First-principles data

Calculations on perovskite-phase CaHfO3 (film orientation: (110), biaxial strain: 0%, SG: P-1) with DFT-PBEsol (remark: not checked against measurements) yield a strain energy relative to the stress-free cell of 9.5 meV per formula unit and a mean in-plane stress (positive if tensile) of -0.3 GPa.